First-principles data

PBEsol gives GdMnRuSn₂ [I-4m2, tetragonal] a net spin moment of 0.81 μ_B/atom.